GGA-PBEsol predicts that neutral Ti on the Co site in Ti$_{2}$Ta$_{2}$Co in I4/mmm (25-atom cell) has a total magnetization of the cell of 0.000 μ_B and a maximum local spin moment of 0.000 μ_B.

HSE predicts that a neutral Sb vacancy (site 3 of 3) in Ga$_{2}$Al$_{5}$As$_{4}$Sb$_{3}$ in R3m (42-atom cell) (remark: doubtful) has a total magnetization of the cell of 0.500 μ_B and a maximum local spin moment of 0.062 μ_B.

r2SCAN+rVV10 gives a Cu dopant on a Ge site (site 2 of 2) in ordered CoGe$_{0.5}$Si$_{0.5}$ in R3 (1 in 8) (remark: doubtful: the moment doesn't fit the electron count, so bands are partly filled on this k-mesh) a total magnetization of the cell of 4.875 μ_B and a maximum local spin moment of 0.825 μ_B.

vdW-DF gives Nb substituting for Mg in antifluorite Mg2Ge in Fm-3m (1 in 32) (remark: doubtful: the moment doesn't fit the electron count, so bands are partly filled on this k-mesh) a total magnetization of the cell of 1.296 μ_B and a maximum local spin moment of 0.891 μ_B.

r²SCAN gives a Te dopant on a Se site (next to 1 Mn, 1 Nb and 2 V) in NbVMnSe$_{4}$ in P1 (1 in 16) a total magnetization of the cell of 0.001 μ_B and a maximum local spin moment of 4.374 μ_B.

r2SCAN+rVV10 predicts that a neutral N vacancy in AcZn$_{2}$VN$_{4}$ in I$\bar{4}$2m (32-atom cell) has a total magnetization of the cell of 0.953 μ_B and a maximum local spin moment of 0.194 μ_B.

r²SCAN gives Sn substituting for V in AlVO4 in C2/m (1 in 6) a total magnetization of the cell of 1.001 μ_B and a maximum local spin moment of 0.628 μ_B.

r²SCAN predicts that a neutral O vacancy (next to 2 Fe and 1 Zr) in Fe2ZrO5 in Cmcm (48-atom cell) (remark: doubtful: the moment doesn't fit the electron count, so bands are partly filled on this k-mesh) has a total magnetization of the cell of 0.857 μ_B and a maximum local spin moment of 3.972 μ_B.

r2SCAN+rVV10 gives a neutral native F interstitial in NaSnGaF$_{6}$ in P312 (27-atom cell) a total magnetization of the cell of 1 μ_B and a maximum local spin moment of 0.230 μ_B.

GGA-PBEsol gives a neutral Ge-on-P antisite in NaGeP in P3m1 (72-atom cell) a total magnetization of the cell of 0.946 μ_B and a maximum local spin moment of 0.100 μ_B.

GGA-PBEsol predicts that a neutral As vacancy in ordered AlP$_{0.75}$As$_{0.25}$ in Amm2 (32-atom cell) (remark: doubtful: the moment doesn't fit the electron count, so bands are partly filled on this k-mesh) has a total magnetization of the cell of 0.556 μ_B and a maximum local spin moment of 0.037 μ_B.

LDA gives a neutral Al vacancy (site 4 of 4) in ScGaAl$_{4}$N$_{6}$ in P3m1 (36-atom cell) a total magnetization of the cell of 3 μ_B and a maximum local spin moment of 0.252 μ_B.

r²SCAN predicts that a Mn dopant on an Y site in A-type Y$_{2}$O$_{3}$ (1 in 12) has a total magnetization of the cell of 3.999 μ_B and a maximum local spin moment of 3.643 μ_B.

r²SCAN predicts that a Sb dopant on a Se site (next to 2 Bi, 1 La and 3 Li) in Li$_{2}$LaBiSe$_{4}$ in P2/m (1 in 16) (remark: doubtful) has a total magnetization of the cell of 0.111 μ_B and a maximum local spin moment of 0.046 μ_B.

r²SCAN gives an Ag dopant on a Mg site in MgSc$_{2}$SnO$_{6}$ in R3 (1 in 4) a total magnetization of the cell of 1 μ_B and a maximum local spin moment of 0.442 μ_B.

LDA gives a neutral Al vacancy (site 2 of 2) in In$_{3}$GaAl$_{2}$P$_{6}$ in Pm (24-atom cell) a total magnetization of the cell of 1.08 μ_B and a maximum local spin moment of 0.437 μ_B.

r2SCAN+rVV10 gives a Zn dopant on a Sn site in pyrite-type SnO$_{2}$ (1 in 16) a total magnetization of the cell of 2 μ_B and a maximum local spin moment of 0.189 μ_B.

LDA predicts that a neutral Ba vacancy (site 2 of 2) in Ba$_{3}$Hf$_{2}$ZrO$_{9}$ in P$\bar{3}$m1 (45-atom cell) (remark: doubtful: the moment doesn't fit the electron count, so bands are partly filled on this k-mesh) has a total magnetization of the cell of 1.847 μ_B and a maximum local spin moment of 0.080 μ_B.

LDA gives a neutral H vacancy in CsHSe in R3m (36-atom cell) a total magnetization of the cell of 1 μ_B and a maximum local spin moment of 0.800 μ_B.

GGA-PBEsol predicts that a Co dopant on a Fe site in UFeAs$_{2}$ in P4/nmm (12.5% Co) (remark: doubtful) has a total magnetization of the cell of 0.854 μ_B and a maximum local spin moment of 0.629 μ_B.

GGA-PBEsol predicts that Zn substituting for Cu in CuF3 in P6322 (1 in 6) has a total magnetization of the cell of 1 μ_B and a maximum local spin moment of 0.773 μ_B.

GGA-PBEsol predicts that a W dopant on a Ge site in scheelite HfGeO$_{4}$ (1 in 4) has a total magnetization of the cell of 2 μ_B and a maximum local spin moment of 0.894 μ_B.

MS0 gives a Bi dopant on a Te site in Rb$_{2}$KTeH in P4/mmm (1 in 8) a total magnetization of the cell of 1 μ_B.

r²SCAN predicts that a Fe dopant on a Mn site in K$_{6}$MnTe$_{4}$ in P6$_{3}$mc (1 in 4) has a total magnetization of the cell of 19 μ_B and a maximum local spin moment of 4.519 μ_B.